Calculations on intermetallic NiAgAl3 (No. 107) with DFT-LDA yield a density of states within about 0.4 eV of the Fermi level of 0.423 states/eV per atom.

With r²SCAN, we obtain for the (010) facet of silver gold sulfide AgAuS2 (No. 12) (5.4 Å thick layer) a mean distance to the nearest neighbour of 2.365 Å, a distance between the film's outermost nuclei of 3.306 Å and a shortest distance between two atoms of 2.351 Å.

Calculations on substitutional Ga on the Al site (next to 6 Al, 3 Cu and 3 W) in intermetallic WMoCu2Al8 (No. 149) (1/24 substitution) with vdW-DF3-opt1 (remark: doubtful: it includes the strain energy of another functional's geometry) yield a substitution energy of 0.24 eV.

With DFT-LDA, we obtain for the (110) intermetallic YAg2Al surface (No. 225) (11.9 Å thick layer) (remark: doubtful: it includes the strain energy of another functional's geometry) a surface energy of 1.48 J/m2.

With PBEsol+DMFT, we obtain for substitutional As on the Fe site in Heusler Co2FeGe (1/8 substitution) a largest lasting moment of a d shell in the paramagnet of 2.573 μB and a largest instantaneous moment of a d shell of 2.758 μB.

Calculations on neutral Ni on the Mg site (site 2 of 3) in magnesium chromium nickel oxide Mg6CrNiO8 (No. 123) (32-site supercell, all Δμ = 0 relative to the elemental phases) with DFT-LDA (remark: doubtful: it includes the strain energy of another functional's geometry) yield a formation energy of 4.60 eV.

With rSCAN, we obtain for neutral In on the Pd site in intermetallic PdIn2 (No. 140) (periodic cell with 24 atoms) a density of states within about 0.4 eV of the Fermi level of 0.393 states/eV per atom.

Calculations on a neutral O vacancy defect (next to 2 Ir and 1 Mo) in molybdenum iridium oxide MoIr3O8 (No. 148) (periodic cell with 24 atoms) with DFT-LDA yield a density of states within about 0.4 eV of the Fermi level of 0.401 states/eV per atom.

Calculations on MoVSeTe3 (C2/m) with rev-vdW-DF2 yield a density of states within about 0.4 eV of the Fermi level of 0.645 states/eV per atom.

With PET-OMat-S (machine-learned potential), we obtain for MnRu3 (Pmmn) a lowest optical phonon at the zone centre (negative if imaginary) of 132.1 cm⁻¹.

With TM, we obtain for ordered Ta3.5Nb0.5N3 (No. 12) a density of states within about 0.4 eV of the Fermi level of 0.339 states/eV per atom.

Calculations on AtFPb (No. 129) with rev-vdW-DF2 yield an electron effective mass of 0.37 m_e.

With HSE, we obtain for intermetallic Mg4Pd3Au (No. 166) a calculated band gap of 0.00 eV.

Calculations on Ag substituting for Ni (site 1 of 4) in Ni2InSn (Pmm2) (1 in 12) with r²SCAN+SOC (remark: doubtful: the average over energy may be far from the value at the Fermi level itself, and can even change the other way) yield a density of states within about 0.4 eV of the Fermi level of 0.485 states/eV per atom.

With BEEF-vdW, we obtain for the (11-20) intermetallic CoAg3Cu2 surface (No. 156) (6.8 Å thick layer) (remark: doubtful: it includes the strain energy of another functional's geometry) a surface energy of 0.91 J/m2.

With r²SCAN, we obtain for the (100) intermetallic Zr4IrGa surface (No. 97) (16.5 Å thick layer) a mean distance to the nearest neighbour of 2.740 Å, a distance between the film's outermost nuclei of 14.87 Å and a shortest distance between two atoms of 2.582 Å.

Calculations on ScPd14Au (P4/mmm) with HSE yield a density of states within about 0.4 eV of the Fermi level of 0.913 states/eV per atom.

With GGA-PBEsol, we obtain for the (11-20) surface of ScAgGe (P-6m2) (8.6 Å film) a calculated band gap of 0.00 eV.

With vdW-DF2, we obtain for substitutional Zr on the Fe site (site 1 of 2) in Fe3O4 (triiron tetraoxide) (No. 38) (1/18 substitution) a density of states within about 0.4 eV of the Fermi level of 0.672 states/eV per atom, a spin polarisation near the Fermi level of -16.75 %, a net spin moment of the cell of 5.074 μB and a largest spin moment on one atom of 3.574 μB.

Calculations on neutral O at an interstitial site in strontium palladium silicide SrPd6Si4 (No. 187) (33-site supercell, all Δμ = 0 relative to the elemental phases) with GGA-PBEsol yield a formation energy of -1.89 eV.

With GGA-PBEsol, we obtain for Ni substituting for Cu (site 2 of 3) in Y6CoCu5 (C2/m) (1 in 10) a substitution energy of -0.25 eV.

Calculations on neutral Al on the Mo site (site 3 of 3) in niobium molybdenum aluminum carbide NbMo3Al2C2 (No. 156) (32-site supercell, all Δμ = 0 relative to the elemental phases) with PET-OMAD-S (machine-learned potential) yield a formation energy of 0.75 eV.

Calculations on GeO4V (No. 109) with PBEsol+DMFT yield a largest lasting moment of a d shell in the paramagnet of 1.013 μB and a largest instantaneous moment of a d shell of 1.547 μB.

With r²SCAN, we obtain for substitutional In on the Au site in intermetallic Co2AuSn (No. 47) (+1% equibiaxial strain parallel to (100), a {110} plane of the underlying tetragonal lattice, In doping level 12.5%) a density of states within about 0.4 eV of the Fermi level of 0.864 states/eV per atom, a spin polarisation near the Fermi level of -49.94 %, a net spin moment of the cell of 18.97 μB and a largest spin moment on one atom of 1.413 μB.

Calculations on the (100) facet of strontium beryllium phosphide Sr2BeP2 (No. 36) (5.9 Å thick layer) with r²SCAN yield a mean distance to the nearest neighbour of 2.394 Å, a distance between the film's outermost nuclei of 4.438 Å and a shortest distance between two atoms of 1.918 Å.

Calculations on substitutional Gd on the La site (next to 1 Bi, 2 Ge and 3 Te) in BiGeLa4Te2 (No. 10) (1/16 substitution) with r²SCAN yield a density of states within about 0.4 eV of the Fermi level of 0.340 states/eV per atom, a spin polarisation near the Fermi level of -0.16 %, a net spin moment of the cell of 7.09 μB and a largest spin moment on one atom of 7.125 μB.

Calculations on the (100) surface of CaCo2As2 (P4/nmm) (8.1 Å film) with r²SCAN yield a density of states within about 0.2 eV of the Fermi level of 0.613 states/eV per atom, a spin polarisation near the Fermi level of -25.89 % and a largest spin moment on one atom of 1.215 μB.

With GGA-PBEsol, we obtain for the (110) intermetallic Ta4Ir5Zn surface (No. 123) (8.1 Å thick layer) a density of states within about 0.2 eV of the Fermi level of 0.886 states/eV per atom.

Calculations on the (001) facet of scandium copper silicide ScCu2Si (No. 63) (9.5 Å thick layer) with HSE yield a density of states within about 0.2 eV of the Fermi level of 0.169 states/eV per atom.

Calculations on a neutral Pt vacancy defect (next to 6 Te) in PtSeTe (No. 164) (periodic cell with 36 atoms) with r²SCAN yield a density of states within about 0.4 eV of the Fermi level of 0.382 states/eV per atom.

Calculations on intermetallic CaLaRh4In2 (No. 187) with optB88-vdW yield a density of states within about 0.2 eV of the Fermi level of 0.588 states/eV per atom.

Calculations on substitutional Se on the As site (site 2 of 2) in AsGa2InP2 (No. 156) (1/6 substitution) with DFT-LDA (remark: doubtful: it includes the strain energy of another functional's geometry) yield a substitution energy of 0.37 eV.